Within DFT (r2SCAN), SrMgPO4F [C2/c] is found to have a Sr-site bond length averaged over the 7 nearest neighbours of 2.559 Å.